DFT results

Formula; Symmetry; System; Theory; Remark; Result
hydrogen-terminated silicon (100)-(2×1) with one hydrogen atom at each end of every dimer; -; "band of the bend of CH bonded to two C and Ru (mixed with the C-C stretch of CH bonded to two C and Ru; the 3rd highest in wavenumber of 6 such; 2 modes per cell) at the reacting site after the step Si-H* + RuCp2 → Si-Ru(C5H5)* + CpH, 1.2 nm² supercell"; rev-vdW-DF2; the product may have lower forms; harmonic wavenumber (intensity-weighted mean) 1037 cm-1
4H-silicon carbide; -; silver on the silicon site, hexagonal Si site, spin moment 1 μB in charge state -2 and 0 μB in charge state -3, metastable in charge state -3; r2SCAN meta-GGA; such values missed their lab check; emission width at 0 K (hole capture at charge -3) 0.31 eV
a single O adatom on bare GaN(10-10); -; -; rev-vdW-DF2; "the same calculation in r2SCAN+rVV10 missed its lab check on barriers; the program warned about an electronic state"; hopping diffusion barrier in the easiest direction 1.130 eV
an isolated pair of neutral K and I atoms; -; lowest electronic state found, spin-unrestricted; scalar-relativistic LDA; unlike r2SCAN's; net number of unpaired spins (1.3 Å apart) 0.00
aqueous cleavage of the Si-O bond of Si(OSi(OH)3)2F-OSi(OH)3 (a cluster model of SiO2) by acid hydrolysis with H3O⁺; -; extra explicit waters: 3, etchant: 1 M, mechanism: associative; PBE0-D3(BJ)/SMD//B3LYP-D4; "this method missed its lab check; the change with temperature is unreliable; probably too high, as the hydronium must stay beside the bond"; "log10 of the Eyring rate per bond in s⁻¹ (80 °C, 1 mol/L of etchant) -2.5; log10 of the Eyring rate per bond in s⁻¹ (160 °C, 1 mol/L of etchant) -1.7"
non-crystalline In–Ga–Zn oxide with [In]:[Ga]:[Zn] = 2:3:1; -; "O atom (bonded to 2 In and 1 Ga; 3.16 Å from the defect) at an O vacancy holding one H (charge -1; as H on metal; the missing O was bonded to 1 In and 2 Ga; nearest metals Ga at 2.0 Å, In at 2.1 Å, Ga at 2.2 Å, Ga at 2.6 Å and Ga at 3.4 Å)"; LAK on r2SCAN geometries; "such values missed their lab check; a learned potential made the glass; it may ionize in a larger cell; metals trap two of the electrons, and in HSE06 such forms are almost never as stable as charge +1"; quadrupole coupling C_Q of ¹⁷O 4.34 MHz
reaction SiCl3(SH)(g) + e⁻ → SiCl3(g) + SH⁺(g) + 2e⁻; -; -; ωB97M-V//ωB97X-D3(BJ); not checked against measurements; thermochemical threshold energy at 0 K 14.25 eV
gaseous MoO2F; -; name: fluorodioxomolybdenum; ωB97X-D3(BJ); -; "Hirshfeld charge on the Mo atom 0.96 e; Hirshfeld charge on each O atom -0.34 e; Hirshfeld charge on the F atom -0.27 e; Hirshfeld spin population on the Mo atom 0.94; Hirshfeld spin population on each O atom 0.03; Hirshfeld spin population on the F atom 0.01"
bare Ru(0001); -; hexamethyldisilazane adsorbed, 1.01 nm² cell; r2SCAN+rVV10; -; "change in the cell's dipole moment on adsorption (positive if its positive end points outward) 0.62 e Å; change in work function on adsorption -1.12 eV; zero-point correction to the adsorption energy -0.06 eV; harmonic entropy of adsorption (250 °C, 1 bar) -182 J/(mol K)"
IGZO (InGaZnO4); P2/m, No. 10; zinc vacancy, Ga and Zn ordered in rows, charge +1, spin 1/2, about C1 symmetry, nucleus: In with 6 O at 2.09 to 2.37 Å, 2.37 Å from the atom with the most spin; PBEsol on HSE06 geometries; the state is in doubt; "quadrupole coupling eQVzz/h of ¹¹⁵In 187 MHz; net spin on the atom (in its Voronoi cell) 0.009 electrons"
zincite (zinc oxide); -; nitrogen on the oxygen site paired with nitrogen on the oxygen site, charge +1, spin 1/2, about C1 symmetry, nucleus: Zn with 3 O at 1.92 to 1.93 Å and 1 N at 2.11 Å, 2.82 Å from the atom with the most spin; r2SCAN on HSE06 geometries; this charge is never the stable one; "quadrupole coupling eQVzz/h of ⁶⁷Zn 39.9 MHz; net spin on the atom (in its Voronoi cell) 0.027 electrons"
C; Fd-3m; in uniaxial strain normal to (100), lateral lattice held; GGA-PBEsol; -; "true tensile stress (at 1.2% tensile strain) 12.7 GPa; true tensile stress (at 3% tensile strain) 30.9 GPa; true tensile stress (at 6% tensile strain) 59.4 GPa; true tensile stress (at 9% tensile strain) 85.5 GPa; true tensile stress (at 12% tensile strain) 109.3 GPa; true tensile stress (at 15% tensile strain) 131.0 GPa"
O-O dimer formed by self-trapped holes (peroxide, defect charge +2) in an amorphous oxide with cation ratio In:Ga:Zn = 2:1:3; -; on atoms within a few Å of an O site at the top of the valence band, originally bonded to Zn at 2.00 Å, Zn at 2.00 Å, Zn at 2.05 Å, In at 2.14 Å, Fermi level at the conduction band minimum, against the perfect film; HSE06 (relaxed in HSE06); "a learned potential made the glass; not checked against measurements, and a related check on crystals missed; one site in one model"; formation energy (charge +2) 2.87 eV
amorphous SrTiO3 network; -; reaction Sr-O + H2O → Sr-OH + H-O of one molecule with one Sr-O bond, minimum over the sampled bonds of this type; rev-vdW-DF2 on r2SCAN+rVV10 geometries; "the same calculation in r2SCAN+rVV10 missed its lab check on reaction energies; a learned potential made the glass; the search is unsure in glasses with a metal; the attacked bond doesn't fully break"; reaction energy (from the free gas and the empty glass, negative if favourable) -0.91 eV
adsorbate-free rutile-type SnO2(110); -; "top Sn atom (originally bonded to 5 O) carrying 2 tfac (the surface has 2 H on its O atoms; tfac = trifluoroacetylacetonate), surface unit cell of 1.29 nm²"; r2SCAN+rVV10; "a state may be metastable; crowded by its periodic images; sensitive to the slab's thickness"; "Bader charge of the Sn atom 2.62 e; total Bader charge of the ligands -1.43 e; outward displacement of the Sn atom 0.90 Å; length of the Sn atom's shortest bond to the surface 2.05 Å; number of the Sn atom's remaining bonds to the surface 4"
m-hafnia; -; carbon on the oxygen site paired with an oxygen vacancy, charge -1, spin 1/2, on the O site with 4 Hf at a mean 2.20 Å and the O site with 3 Hf at a mean 2.08 Å, about C1 symmetry, nucleus: Hf with 6 O at 2.03 to 2.24 Å, with the most spin; r2SCAN on HSE06 geometries; "hardly checked against measurements for such a metal; the orbital term is left out, and may be large; the isotropic part lacks core polarization"; "isotropic ¹⁷⁷Hf hyperfine coupling a 226 MHz; axial ¹⁷⁷Hf hyperfine coupling b (A∥ = a + 2b) 13.6 MHz"
amorphous Si3N4 with 4.3 NH2 and 4.3 NH per nm²; -; "O atom (in C2F3O2; bonded to C, and to Si of the surface) of reacted CF3COOH (split into C2F3O2 (on Si) and H (on N)), coverage 0.86 per nm²"; r2SCAN ΔSCF on r2SCAN+rVV10 geometries; "not checked against measurements; one small patch, and a learned potential made the glass; the surface is metastable, as it has a lower form; other products may be lower"; "core-level O 1s binding-energy shift (relative to O bonded to C in gaseous CF3COOH) -1.69 eV; initial-state part of the O 1s shift (relative to O bonded to C in gaseous CF3COOH) -0.08 eV; final-state (screening) part of the O 1s shift (relative to O bonded to C in gaseous CF3COOH) -1.61 eV"
amorphous In-Ga-Zn oxide (In:Ga:Zn = 4:2:3); -; "Zn atom (bonded to 4 O; to 5 O without the defect; 2.31 Å from the defect) at an O vacancy holding one H (charge -1; as H on metal; the missing O was bonded to 3 In and 1 Zn; nearest metals In at 2.2 Å, In at 2.2 Å, Zn at 2.3 Å, In at 2.3 Å and Ga at 3.2 Å)"; r2SCAN meta-GGA; "such values missed their lab check; a learned potential made the glass; it may ionize in a larger cell; metals trap two of the electrons, and in HSE06 such forms are almost never as stable as charge +1"; "quadrupole coupling C_Q of ⁶⁷Zn -22.0 MHz; field-gradient asymmetry η 0.49"
hydroxylated monoclinic ZrO2(-111), with 4.5 bridging OH per nm²; -; "surface Zr atom (bonded to 6 O, and to Cl of the adsorbate; 1.7 Å below the adsorbate-free surface's top heavy atom) beside reacted HCl (split into Cl (on Zr) and H (on O)), coverage 0.75 per nm²"; HSE06 ΔSCF on r2SCAN+rVV10 geometries; "its lab check passed, but had no case like this; other products may be lower; less sure for a transition metal in a compound"; core-level Zr 3d5/2 binding-energy shift (relative to the substrate's own line) 0.13 eV
AlMe2Cl adsorbed on bare β-Ga2O3(010); -; coverage 0.73 per nm², intact; r2SCAN+rVV10; "the surface is metastable, as it has a lower form; at best metastable, as a reacted form is lower in r2SCAN+rVV10"; "deformation energy of the surface 1.86 eV; deformation energy of the adsorbate 3.33 eV; interaction energy of the deformed adsorbate and surface -8.34 eV; nonlocal dispersion term of the adsorption energy -0.44 eV"
isolated neutral He–Ag atom pair; -; ΔE = E_pair − ΣE_atom, lowest electronic state identified; scalar-relativistic MP2; not checked against measurements; "interaction energy (0.3 Å apart) 829.1 eV; interaction energy (0.35 Å apart) 572.8 eV; interaction energy (0.4 Å apart) 402.3 eV; interaction energy (0.45 Å apart) 287.9 eV; interaction energy (0.5 Å apart) 210.1 eV; interaction energy (0.6 Å apart) 118.2 eV"
titanium trialuminide (TiAl3); I4/mmm, No. 139; platinum on the aluminum site, lowest-energy inequivalent site, rich limits bounded by the elemental phases or spontaneous vacancy formation, competing compounds not considered; PBEsol on r2SCAN geometries; not checked against measurements; "solution energy (Ti-rich, Pt from bulk Pt) -1.36 eV; solution energy (Al-rich, Pt from bulk Pt) -0.82 eV"
Ni(cyclo[CCHCHCHCH])(NO) adsorbed on Ni/Si-terminated NiSi(111); -; -; r2SCAN+rVV10//rev-vdW-DF2; "the same calculation in rev-vdW-DF2 missed its lab check; some starts fell apart, so it may be short-lived"; formation energy (against Ni(s), CH4(g), NH3(g), H2O(g) and H2(g)) 7.63 eV
non-crystalline In–Ga–Zn oxide with [In]:[Ga]:[Zn] = 1:1:2; -; O atom (bonded to 2 In, 1 Ga and 1 Zn at 1.84 to 2.35 Å), non-defective cell, melt-quench realization 3; r2SCAN meta-GGA; "such values missed their lab check; a learned potential made the glass"; "quadrupole coupling C_Q of ¹⁷O -2.76 MHz; field-gradient asymmetry η 0.16"
gas-phase reaction CH3C(CH3)NC(CH3)O → CH3C(CH3)N + CH3CO; -; -; RPBE//PBE0-D3(BJ); not checked against measurements; reaction enthalpy at 298 K 274.7 kJ/mol
bare W(110) versus amorphous Si3N4 with 4.3 NH2 and 4.3 NH per nm²; -; "initial uptake of Mo(CO)6 after the inhibitor thiophene (100 Pa; a full layer wherever it stays), 10 Pa precursor partial pressure"; transition-state theory on r2SCAN+rVV10 (no better than guessing on published processes); "this method missed its lab check on sticking probabilities; first steps on ideal surfaces, not a film's selectivity; one patch of a glass that a learned potential made; the slab has a lower form; this approach missed its lab check on selectivity; uptake on W(110) is rough"; "log10 of the uptake rate on W(110) over that on Si3N4 (150 °C) 4.2; log10 of the uptake rate on W(110) over that on Si3N4 (250 °C) 3.0; log10 of the uptake rate on W(110) over that on Si3N4 (350 °C) 2.3"
the reaction Ti(N(CH3)2)* → Ti* + N(CH3)2* on Si-terminated TiSi(210) (axes b < c < a); -; -; rev-vdW-DF2; -; "Ti-N distance in the transition state (breaking bond) 3.56 Å; magnitude of the transition state's imaginary frequency (rigid slab) 50 cm-1; net Bader charge on the adsorbate in the transition state 0.23 e; zero-point correction to the forward barrier -0.02 eV"
gaseous Y(MeCp)3⁺; -; doublet, cation of: tris(methylcyclopentadienyl)yttrium; ωB97X-D3(BJ); -; "Hirshfeld charge on the Y atom 0.53 e; least positive Hirshfeld charge on one methylcyclopentadienyl ligand 0.04 e; most positive Hirshfeld charge on one methylcyclopentadienyl ligand 0.35 e; Hirshfeld spin population on the Y atom -0.02; lowest Hirshfeld spin population on one methylcyclopentadienyl ligand 0.15; highest Hirshfeld spin population on one methylcyclopentadienyl ligand 0.68"
HZO (HfZrO4); Pc, No. 7; cobalt on the hafnium site, overall spin moment 4 μB when the defect charge is +1, 5 μB when it is 0, metastable arrangement when it is +1; HSE06 hybrid DFT; "the same atoms are lower as another defect; may be a broken-symmetry spin state; the host itself traps this carrier about as well"; "transition level above valence band (+1/0) 0.39 eV; transition level below conduction band (+1/0) 5.22 eV"
Ti(CH3)2Cl2 adsorbed on Al-terminated γ-TiAl(110); -; -; optB88-vdW//rev-vdW-DF2; the same calculation in rev-vdW-DF2 missed its lab check; formation energy (against Ti(s), CH4(g), HCl(g) and H2(g)) -3.50 eV
trimolybdenum silicide (Mo3Si); Pm-3n, No. 223; disorder due to antisite defects, long-range order parameter S = 0.75, with 1 fully ordered and 0 fully disordered; GGA-PBEsol; -; "density 9.08 g/cm³; volume change from the perfect crystal with as many sites (uncertain by 0.5 points or more) 1.4 %"
cubic BAs; F-43m; As on B's site, charge 0, atom: B with 4 As at 2.05 to 2.07 Å, 3.5 Å from the defect; PBEsol ΔSCF on r2SCAN geometries; such values missed their lab check, which had only other elements; core-level B 1s binding-energy shift (relative to the perfect crystal) 0.15 eV